We ran TASK on Sn$_4$Ni$_3$ (C2/m) (remark: not checked against measurements) and found that its product ρλ of resistivity and mean free path (constant mean free path, xx, along a) is 20.8 ×10⁻¹⁶ Ω m², its product ρλ of resistivity and mean free path (constant mean free path, yy, along b) is 10.4 ×10⁻¹⁶ Ω m², its product ρλ of resistivity and mean free path (constant mean free path, zz) is 17.2 ×10⁻¹⁶ Ω m², its product ρλ of resistivity and mean free path (constant mean free path, xz) is 4.88 ×10⁻¹⁶ Ω m² and its product ρλ of resistivity and mean free path (constant mean free path, averaged over directions) is 14.3 ×10⁻¹⁶ Ω m².